Calculated properties

| formula | symmetry | case | method | remark | result |
|---|---|---|---|---|---|
| CrPt₂Al | P4/mmm | - | PET-OMat-S (machine-learned potential) | - | arithmetic mean of the Voigt and Reuss shear moduli 77.74 GPa; polycrystalline Young's modulus (Hill) 201.8 GPa; highest zone-center phonon frequency of the computed cell 284.2 cm⁻¹; Poisson's ratio (Voigt–Reuss–Hill average) 0.298; polycrystalline P-wave velocity 4.528 km s⁻¹; aggregate shear-wave velocity V_S 2.429 km s⁻¹ |
| NaCaTlSn | F4̄3m | - | PET-OMat-S (machine-learned potential) | - | arithmetic mean of the Voigt and Reuss shear moduli 17.02 GPa; polycrystalline Young's modulus (Hill) 42.43 GPa; C11 47.11 GPa; C12 18.24 GPa; C44 19.01 GPa; Poisson's ratio (Voigt–Reuss–Hill average) 0.246 |
| SiSb₄Se₇ | P3̄m1 | on the lattice of SiBi4Se7 | BEEF-vdW | - | arithmetic mean of the Voigt and Reuss shear moduli 10.87 GPa; polycrystalline Young's modulus (Hill) 26.28 GPa; C11 62.74 GPa; C12 12.38 GPa; C13 4.07 GPa |
| double perovskite Ba₂NiWO₆ | - | - | SevenNet-l3i5 (machine-learned potential) | - | arithmetic mean of the Voigt and Reuss shear moduli 65.17 GPa; polycrystalline Young's modulus (Hill) 168.6 GPa; C11 205.9 GPa; C12 101.3 GPa; C44 75.51 GPa; Poisson's ratio (Voigt–Reuss–Hill average) 0.294 |
| Ti₆NiBi₂ | P6̄2m | - | PET-OMat-S (machine-learned potential) | - | arithmetic mean of the Voigt and Reuss shear moduli 44.51 GPa; polycrystalline Young's modulus (Hill) 116.9 GPa; C11 165.1 GPa; C12 84.04 GPa; C13 79.93 GPa; C33 128.3 GPa |
| Ag₇Cd | Fmmm | on the lattice of Ag7In | PET-OMAD-S (machine-learned potential) | - | arithmetic mean of the Voigt and Reuss shear moduli 35.16 GPa; polycrystalline Young's modulus (Hill) 94.67 GPa; Poisson's ratio (Voigt–Reuss–Hill average) 0.346; polycrystalline P-wave velocity 3.773 km s⁻¹; aggregate shear-wave velocity V_S 1.830 km s⁻¹; elastic Debye temperature θ_D 237.4 K |
| AuZn₃ | Pmm2 | - | PET-OMAD-S (machine-learned potential) | - | arithmetic mean of the Voigt and Reuss shear moduli 29.37 GPa; polycrystalline Young's modulus (Hill) 80.93 GPa; Poisson's ratio (Voigt–Reuss–Hill average) 0.378; polycrystalline P-wave velocity 3.658 km s⁻¹; aggregate shear-wave velocity V_S 1.620 km s⁻¹; elastic Debye temperature θ_D 222.8 K |
| FePt₆Ag | I4/mmm | - | EAM (force field) | - | arithmetic mean of the Voigt and Reuss shear moduli 76.33 GPa; polycrystalline Young's modulus (Hill) 209.6 GPa; highest zone-center phonon frequency of the computed cell 207.0 cm⁻¹; Poisson's ratio (Voigt–Reuss–Hill average) 0.373; polycrystalline P-wave velocity 4.439 km s⁻¹; aggregate shear-wave velocity V_S 1.998 km s⁻¹ |
| Ni₆FeIr | P3̄m1 | - | MACE-MPA-0 (machine-learned potential) | - | arithmetic mean of the Voigt and Reuss shear moduli 99.84 GPa; polycrystalline Young's modulus (Hill) 261.8 GPa; C11 385.5 GPa; C12 178.3 GPa; C13 136.8 GPa; C33 406.3 GPa |
| Ag₃HgSe₂ | R32 | - | SevenNet-l3i5 (machine-learned potential) | doubtful: it relaxed to a cell whose proportions differ from the given one's by over 8% | arithmetic mean of the Voigt and Reuss shear moduli 4.44 GPa; polycrystalline Young's modulus (Hill) 12.92 GPa; C11 51.27 GPa; C12 36.41 GPa; C13 48.19 GPa; C33 96.26 GPa |
| Ti₂Si₂WC₅ | P3m1 | - | PET-OMat-S (machine-learned potential) | - | arithmetic mean of the Voigt and Reuss shear moduli 65.17 GPa; polycrystalline Young's modulus (Hill) 174.4 GPa; C11 290.0 GPa; C12 113.3 GPa; C13 117.8 GPa; C33 341.2 GPa |
| Zr₃Mo₅ | Im3̄m | - | SevenNet-l3i5 (machine-learned potential) | - | arithmetic mean of the Voigt and Reuss shear moduli 27.53 GPa; polycrystalline Young's modulus (Hill) 78.59 GPa; C11 224.9 GPa; C12 158.2 GPa; C44 24.22 GPa; Poisson's ratio (Voigt–Reuss–Hill average) 0.427 |
| Hg₂MgZnSe₄ | Ama2 | - | PET-MAD-S 1.6 (machine-learned potential) | - | arithmetic mean of the Voigt and Reuss shear moduli 17.28 GPa; polycrystalline Young's modulus (Hill) 46.47 GPa; highest zone-center phonon frequency of the computed cell 281.5 cm⁻¹; ΔE relative to the I4̄ configuration 0.096 meV/atom; Poisson's ratio (Voigt–Reuss–Hill average) 0.345; polycrystalline P-wave velocity 3.426 km s⁻¹ |
| Hf₂TiSi₂ | C2/m | - | PET-OMat-S (machine-learned potential) | - | arithmetic mean of the Voigt and Reuss shear moduli 70.89 GPa; polycrystalline Young's modulus (Hill) 182.2 GPa; Poisson's ratio (Voigt–Reuss–Hill average) 0.285; polycrystalline P-wave velocity 5.196 km s⁻¹; aggregate shear-wave velocity V_S 2.848 km s⁻¹; elastic Debye temperature θ_D 364.0 K |
| RbBrF₂ | R3̄m | on the lattice of CsBrF2 | r2SCAN | - | arithmetic mean of the Voigt and Reuss shear moduli 1.97 GPa; polycrystalline Young's modulus (Hill) 5.33 GPa; C11 11.78 GPa; C12 2.68 GPa; C13 3.45 GPa |
| Sr₂ZrPbO₆ | C2/m | - | r2SCAN | - | arithmetic mean of the Voigt and Reuss shear moduli 68.82 GPa; polycrystalline Young's modulus (Hill) 178.3 GPa; Poisson's ratio (Voigt–Reuss–Hill average) 0.296; polycrystalline P-wave velocity 5.990 km s⁻¹; aggregate shear-wave velocity V_S 3.226 km s⁻¹ |
| TiZr3S6Se2 | R-3m | - | vdW-DF2 | - | arithmetic mean of the Voigt and Reuss shear moduli 25.16 GPa; polycrystalline Young's modulus (Hill) 62.73 GPa; C11 73.14 GPa; C12 23.11 GPa; C13 22.60 GPa; C33 89.38 GPa |
| LiIrSi₂O₆ | R3 | - | r2SCAN | - | arithmetic mean of the Voigt and Reuss shear moduli 96.68 GPa; polycrystalline Young's modulus (Hill) 253.8 GPa; C11 430.5 GPa; C12 148.0 GPa; C13 126.3 GPa |
| MgCdHg₂Te₄ | I4̄2m | - | PBEsol | - | arithmetic mean of the Voigt and Reuss shear moduli 13.23 GPa; polycrystalline Young's modulus (Hill) 35.76 GPa; C11 50.94 GPa; C12 35.32 GPa; C13 34.71 GPa |
| RuCo₃GeSi₃ | R3 | - | PET-OMat-S (machine-learned potential) | - | arithmetic mean of the Voigt and Reuss shear moduli 94.30 GPa; polycrystalline Young's modulus (Hill) 243.9 GPa; C11 316.6 GPa; C12 129.6 GPa; C13 133.2 GPa; C33 345.3 GPa |
| ZrV5Cr2 | I4/mmm | - | PBEsol | doubtful | arithmetic mean of the Voigt and Reuss shear moduli 18.68 GPa; Poisson's ratio (Voigt–Reuss–Hill average) 0.451 |
| Y₂AuCu | Fm3̄m | - | PET-MAD-S 1.6 (machine-learned potential) | - | arithmetic mean of the Voigt and Reuss shear moduli 31.19 GPa; polycrystalline Young's modulus (Hill) 82.73 GPa; C11 117.2 GPa; C12 60.53 GPa; C44 33.26 GPa; Poisson's ratio (Voigt–Reuss–Hill average) 0.326 |
| CsNa₂NbSe₄ | I4̄2m | - | PET-MAD-S 1.6+D3(BJ) (machine-learned potential) | - | arithmetic mean of the Voigt and Reuss shear moduli 5.11 GPa; polycrystalline Young's modulus (Hill) 14.17 GPa; C11 40.25 GPa; C12 18.56 GPa; C13 11.29 GPa; C33 29.04 GPa |
| Cd₂Zn₆S₅Te₃ | P3m1 | - | PET-MAD-S 1.6 (machine-learned potential) | - | arithmetic mean of the Voigt and Reuss shear moduli 24.00 GPa; polycrystalline Young's modulus (Hill) 63.16 GPa; C11 88.38 GPa; C12 41.49 GPa; C13 35.75 GPa; C33 112.6 GPa |
| TiPtNi2Si4 | Pm | - | PET-OMat-S (machine-learned potential) | - | arithmetic mean of the Voigt and Reuss shear moduli 52.10 GPa; polycrystalline Young's modulus (Hill) 139.9 GPa; Poisson's ratio (Voigt–Reuss–Hill average) 0.343; polycrystalline P-wave velocity 5.540 km s⁻¹; aggregate shear-wave velocity V_S 2.712 km s⁻¹; elastic Debye temperature θ_D 377.6 K |
| Ba2HfO4 | I4/mmm | - | PBEsol | - | arithmetic mean of the Voigt and Reuss shear moduli 61.61 GPa; polycrystalline Young's modulus (Hill) 158.1 GPa; C11 245.6 GPa; C12 57.72 GPa; C13 70.05 GPa |
| MoMn₃B₄ | Pm | - | PET-OMat-S (machine-learned potential) | - | arithmetic mean of the Voigt and Reuss shear moduli 159.4 GPa; polycrystalline Young's modulus (Hill) 392.9 GPa; Poisson's ratio (Voigt–Reuss–Hill average) 0.233; polycrystalline P-wave velocity 8.071 km s⁻¹; aggregate shear-wave velocity V_S 4.764 km s⁻¹; elastic Debye temperature θ_D 755.9 K |
| TiNi5 | P63/mmc | - | MEAM (force field) | - | arithmetic mean of the Voigt and Reuss shear moduli 65.29 GPa; polycrystalline Young's modulus (Hill) 172.8 GPa; energy relative to the Cmmm phase 21.98 meV/atom; Poisson's ratio (Voigt–Reuss–Hill average) 0.323; polycrystalline P-wave velocity 5.646 km s⁻¹; aggregate shear-wave velocity V_S 2.886 km s⁻¹ |
| B4 MgS | - | started as wurtzite | r2SCAN | - | arithmetic mean of the Voigt and Reuss shear moduli 21.16 GPa; polycrystalline Young's modulus (Hill) 56.89 GPa; C11 92.11 GPa; C12 50.92 GPa; C13 43.45 GPa |
| PtCoCu₂Al₆ | P3m1 | - | MACE-MPA-0 (machine-learned potential) | - | arithmetic mean of the Voigt and Reuss shear moduli 70.52 GPa; polycrystalline Young's modulus (Hill) 180.2 GPa; C11 213.8 GPa; C12 85.36 GPa; C13 85.00 GPa; C33 285.5 GPa |
| CsRhS₂ | R3m | - | BEEF-vdW | - | arithmetic mean of the Voigt and Reuss shear moduli 32.87 GPa; polycrystalline Young's modulus (Hill) 83.12 GPa; C11 115.5 GPa; C12 39.26 GPa; C13 31.08 GPa |
| TiCu₃ | Pm3̄m | - | MACE-MPA-0 (machine-learned potential) | - | arithmetic mean of the Voigt and Reuss shear moduli 29.44 GPa; polycrystalline Young's modulus (Hill) 81.20 GPa; C11 126.7 GPa; C12 104.8 GPa; C44 55.51 GPa; Poisson's ratio (Voigt–Reuss–Hill average) 0.379 |